DFT results

Within PET-OMat-S (machine-learned potential), Ir2AlB (space group Cmcm) is found to have a heat of formation of -0.54 eV atom⁻¹. trigonal ordered PtS₀.₂Se₀.₈Te (space group P3m1, trigonal) was studied in LDA (remark: doubtful: it includes the strain energy of another functional's geometry), where its heat of formation equals -0.31 eV atom⁻¹.